Computed values

The reaction Si-Si + H2S → Si-SH + H-Si of one molecule with one Si-Si bond in hydrogenated amorphous silicon, with 10% H (modelled as H12Si108) (at one 2.29 Å bond picked as typical, with the attacked Si bonded to 1 H and 3 Si, and the leaving Si to 4 Si at angles of 103°, 113° and 123° to the bond) was studied in transition-state theory on r2SCAN+rVV10 (remark: not checked against measurements; a learned potential made the glass; some cells of the glass have a lower form; the attacked bond doesn't fully break; no tunnelling or back reaction), where its log10(r/s⁻¹) for the per-bond rate r at 400 °C and an equilibrium gas pressure of 1 bar equals -7.7 and its log10(r/s⁻¹) for the per-bond rate r at 900 °C and an equilibrium gas pressure of 1 bar equals -1.9.